{"compound": "Pd3Cu4", "space_group": "R-3", "system": "Zn substituting for Pd, 8.33% Zn", "method": "DFT-PBEsol", "remark": "doubtful: the average over energy may be far from the value at the Fermi level itself, and can even change the other way", "DOS near EF (about ±0.4 eV) [states/eV per atom]": 0.383}
{"compound": "Zr₄InTe₈", "space_group": "R-3m", "system": "point defect V_Zr[0] (site 1 of 2), relative to the pure elements, supercell of 26 atoms", "method": "DFT (r2SCAN)", "ΔEf [eV]": 2.86}
{"compound": "ordered Hf₀.₅Ti₀.₅CuGe₂", "space_group": "P4mm", "system": "point defect W_Ti, site fraction 1/4", "method": "AM05", "remark": "doubtful: it includes the strain energy of another functional's geometry", "substitutional energy [eV]": 1.66}
{"compound": "Fe₂Pt₉Au", "space_group": "P4/mmm", "system": "point defect Al_Pt (site 3 of 4), site fraction 1/36", "method": "DFT-PBEsol", "substitutional energy [eV]": -1.87}